Calculated properties

Within PBEsol, PdPt₃Sb₄Sc₄ in P4̄3m, no. 215 is found to have a harmonic average of the effective mass of holes over crystal directions of 0.254 m0, a G_VRH of 56.86 GPa, a Hill-averaged Young's modulus of 147.5 GPa, a highest Gamma-point phonon wavenumber of the calculated cell of 254.3 cm^-1, an enthalpy of mixing ΔH_mix from the F4̄3m end members ScPdSb and ScPtSb of 1.267 meV/atom and a Poisson's ratio (Voigt–Reuss–Hill average) of 0.297. Within vdW-DF-cx, BrF₃Na₄ in Pm3̄m, no. 221 is found to have a harmonic average of the effective mass of holes over crystal directions of 1.843 m0, a G_VRH of 19.76 GPa, a Hill-averaged Young's modulus of 48.38 GPa, a Poisson's ratio (Voigt–Reuss–Hill average) of 0.225, a polycrystalline longitudinal elastic wave velocity v_l of 4.561 km/s and a polycrystalline shear wave velocity of 2.719 km/s. A sheet of r-BN in R3m (5 layers) was studied in rev-vdW-DF2, where its harmonic average of the effective mass of holes over crystal directions equals 1.079 m0. Within WC, Al₃As₃Ga₂InP₃ in P1, no. 1 is found to have a harmonic average of the effective mass of holes over crystal directions of 0.196 m0. Within PBE, ordered SrHf₀.₅Zr₀.₂₅Ti₀.₂₅O₃ in P4/m, no. 83 (remark: doubtful) is found to have a harmonic average of the effective mass of holes over crystal directions of 1.927 m0. Within PBE, AgCu₃O₂ in R3̄m, no. 166 is found to have a harmonic average of the effective mass of holes over crystal directions of 0.553 m0. Within r²SCAN+D3(BJ), ordered CsBr₀.₅I₀.₅ in P4/mmm, no. 123 (remark: doubtful) is found to have a harmonic average of the effective mass of holes over crystal directions of 1.262 m0. Within PBE, ordered Ba₀.₅Sr₀.₅ZrO₃ in Pmn2₁, no. 31 (remark: doubtful) is found to have a harmonic average of the effective mass of holes over crystal directions of 3.760 m0. zinc chloride in Pna2₁, no. 33 was studied in LAK, where its harmonic average of the effective mass of holes over crystal directions equals 1.396 m0. silver tetrachloroaluminate in C2/m, no. 12 was studied in PBE+D3(BJ), where its harmonic average of the effective mass of holes over crystal directions equals 3.042 m0, its G_VRH equals 8.95 GPa and its Hill-averaged Young's modulus equals 23.45 GPa. Mg2CdZnO4 in Pmm2 was studied in PBEsol, where its harmonic average of the effective mass of holes over crystal directions equals 1.272 m0 and its highest Gamma-point phonon wavenumber of the calculated cell equals 540.0 cm^-1. A two-dimensional structure of HfO₃Sn in R3̄, no. 148 (2L) was studied in r²SCAN+rVV10, where its harmonic average of the effective mass of holes over crystal directions equals 0.745 m0.